Simulation summary

According to r²SCAN+rVV10, SnMgAsP (I2_12_12_1) has a volume of 26.0 Å³/atom. Experimentally, GeSe (Pnma) has a formation enthalpy of -50.3 kJ/mol, or -0.26066 eV/atom (298.15 K). At the rev-vdW-DF2 level, α-GeSe shows a formation energy of -0.25 eV/atom. At the GGA-PBEsol level, La2Te (Pnma) shows a formation energy of -1.01 eV/atom. At the r²SCAN+U level, Ti4Fe2ZnCaO12 (Immm) shows a bulk modulus of 218 GPa. According to r²SCAN+rVV10, ordered Hg0.25Cd0.75Te (103) (I-42m) has a surface energy of 0.45 J/m2. At the r²SCANh level, CuPbTlAs2S5 (P-1) (non-spin-polarized) shows a formation energy of -0.38 eV/atom. At the Boltzmann equation in the hybrid HSE06 level, GaGeO3 (P-31m) (temperature: 300) shows a mean lattice thermal conductivity at 300 K by the Boltzmann equation in HSE06 of 25.89 W/(m K), a lattice thermal conductivity in its worst direction at 300 K by the Boltzmann equation in HSE06 of 20.26 W/(m K), a ratio of the best direction's lattice thermal conductivity to the worst's at 300 K by the Boltzmann equation in HSE06 of 1.42, a mean width of the phonons, as a share of their frequency, at 300 K by the Boltzmann equation in HSE06 of 1.29 % and a share of the lattice thermal conductivity that is tunnelling between modes at 300 K by the Boltzmann equation in HSE06 of 1.62 %. At the r²SCAN level, Zr2Nb2C3 (R-3m) shows a volume of 13.5 Å³/atom. According to r²SCANh, Ca2YNbO6 (P21/c) has a computed band gap of 4.86 eV. According to r²SCAN, V3C (11-22) (P6_322) has a work function of 4.14 eV. According to r²SCAN, MoCa3O6 (P2_1/c) has a density of 4.06 g/cm³, an energy above competing phases of 8 meV/atom and a cohesive energy of 5.83 eV/atom. At the r²SCAN level, Ta3InO9 (P2_1/m) shows a net magnetic moment of 0.00 μB/atom. At the HSE level, NbTi3La3Ba2O15 (P3c1) shows a computed band gap of 4.34 eV. At the r²SCANh level, Ba4Nb2O9 (P63/m) (remark: without LO-TO splitting) shows a highest zone-center phonon frequency of 808 cm-1. According to r²SCAN, Zn7Mo (Fm-3m) has a phonon-limited resistivity at 300 K along the best direction in r2SCAN, with any correction for spin-orbit coupling of 17.24 μΩ cm. According to r²SCAN, with independent particles, NaTl-type InLi has a film's extinction coefficient k at 193 nm of 1.79, a film's refractive index n at 193 nm of 0.29 and a thickness for an optical density of 3 at 193 nm of 68 nm. According to r²SCAN+rVV10, NdBiAl2O6 (R3) has a formation energy of -3.00 eV/atom. According to G0W0 from r²SCAN, MgVB4 (P6/mmm) (start: r²SCAN) has a lifetime of electrons at 2 eV by G0W0 of 3.6 fs, an inelastic mean free path of electrons at 2 eV by G0W0 of 1.5 nm, a lifetime of holes at 2 eV by G0W0 of 7.9 fs, an inelastic mean free path of holes at 2 eV by G0W0 of 4.3 nm and an inelastic mean free path of electrons at 5 eV by G0W0 of 1.0 nm. According to DD-r²SCANH with spin-orbit coupling, AlInTe3 (Cc) has an excess of the least direct gap over the band gap by DD-r2SCANH of 0.32 eV. According to r²SCAN, CaGe4O9 (P321) has a density-of-states mass of the electrons of 0.39 mₑ, a density-of-states mass of the holes of 10.48 mₑ, an electrons' least distance to the next band, among the states near their edge of 1.69 eV, an electron mass in the lightest direction of 0.37 mₑ, an electron mass in the heaviest direction of 0.41 mₑ and a distance from the electrons' edge to the other spin's of 0.00 eV. At the r²SCAN+rVV10 with independent particles and HSE06's gap, at long wavelengths level, SiTeS (C2/m) shows a long-wave birefringence by independent particles of 0.469 and a long-wave refractive index by independent particles of 2.43. According to r²SCAN+rVV10, ScTlO2 (Pmmn) has a net magnetic moment of 0.00 μB/atom. At the G0W0 from r²SCAN level, Sn2Zn2As3P (C2) shows an electrons' onset of fast impact ionisation by G0W0 of 5.11 eV, a computed band gap by G0W0, as the ionisation rates use it of 0.96 eV, a holes' onset of fast impact ionisation by G0W0 of 4.0 eV and a lifetime of electrons 15 eV above the conduction bottom by G0W0 of 0.51 fs. At the r²SCAN level, Ni2AcSi2 (C2/c) shows a root-mean-square Fermi velocity of 4.00 10⁵ m/s and a ratio of the middle to the lowest plasma frequency of 1.46.